First-principles data

With r²SCAN, we obtain for Zr3CuGa3 (Cmcm) a volume of 18.0 Å^3/atom.
Calculations on ZrHf₂N₄ (I4̄2d) with r²SCAN yield a volume of 10.9 Å^3/atom.